[r2SCAN] 4H-silicon carbide, P_C–Va_C center, 4H polytype, charge -1, on the C site with 4 Si at 1.88 to 1.90 Å, atom: P with 4 Si at 2.15 to 2.28 Å, part of the defect: ground-state partial charge on phosphorus from Bader analysis = -1.93 e